DFT results

| Formula | Case | Functional | Remark | Energy relative to the antipolar Pbca film [meV per formula unit] |
|---|---|---|---|---|
| tetragonal (P42/nmc) ZrO2 with Gd on 6.25% of the cation sites and compensating vacancies on 1.56% of the O sites | clamped to the polar phase's (111) plane at -3% biaxial strain, in its own lowest orientation, one quasi-random Zr30Gd2O63 cell | DFT-PBEsol | the same calculation in r2SCAN+rVV10 missed its lab check; the tetragonal cell is distorted, and is tetragonal only on average | -44.5 |